crystal & case & theory & remark & integrated IR absorption intensity per cell, polarised along the surface normal [km/mol] \\
\hline
hydroxylated (101) face of α-cristobalite SiO$_{2}$ with 4.9 OH nm⁻² present as single silanols & band of the rock of CH2 bonded to two C (the higher in wavenumber of 2 such; one mode per cell) at the reacting site after the step Ru(chd)(CO)3 → Ru(chd)(CO)2* + CO (chd = 1,3-cyclohexadiene), slab model with a cell area of 1.6 nm² & rev-vdW-DF2 & not checked against measurements; the product may have lower forms & 2.6 \\